Task: estimate the RPBE on r²SCAN geometries result for dissolved Si in MoP (P-6m2) (rich limits set by the pure elements or spontaneous vacancies, ignoring other compounds) (remark: the same calculation in r2SCAN missed its lab check).
Answer: equilibrium activation energy Q for diffusion via P vacancies in the Mo-rich limit, measured from its lowest-energy site 3.38 eV and equilibrium activation energy Q for diffusion via P vacancies in the P-rich limit, measured from its lowest-energy site 4.64 eV